First-principles data

| compound | symmetry | case | functional | result |
|---|---|---|---|---|
| InGa₂AlSb₄ | No. 160 | -1% uniaxial strain along [11-20] | MACE-MPA-0 (machine-learned potential) | strain energy Es 0.614 meV/atom; uniaxial tensile stress (negative in compression) -0.629 GPa |
| calomel (mercury monochloride) | - | -2% biaxial strain in the (100) plane | SevenNet-0+D3(BJ) (machine-learned potential) | strain energy Es 1.834 meV/atom; avg. in-plane stress (+ = tension) -0.489 GPa |
| In₅BN₄P₂ | No. 156 | -1% biaxial strain in the (0001) plane | PBEsol | strain energy Es 2.236 meV/atom; avg. in-plane stress (+ = tension) -2.155 GPa |
| SnSiO₄ | No. 65 | -1% biaxial strain in the (001) plane | PW91 | strain energy Es 2.392 meV/atom; avg. in-plane stress (+ = tension) -4.025 GPa |
| tetradymite-type Sb₂SeTe₂ | No. 166 | +2.25% uniaxial strain along [11-20], other dimensions held | rev-vdW-DF2 | strain energy Es 3.664 meV/atom; uniaxial tensile stress (negative in compression) 1.668 GPa |
| Cs2Cu2TiSe4 | P42/mcm | -2% biaxial strain in the (001) plane | PBEsol | strain energy Es 4.694 meV/atom; avg. in-plane stress (+ = tension) -1.358 GPa |
| WMo₂Al | No. 40 | -1.2% uniaxial strain along [001] | EAM (force field) | strain energy Es 1.988 meV/atom; uniaxial tensile stress (negative in compression) -3.176 GPa |
| MgZnO₂ | No. 156 | +1.5% biaxial strain in the (0001) plane | PBE | strain energy Es 3.304 meV/atom; avg. in-plane stress (+ = tension) 2.810 GPa |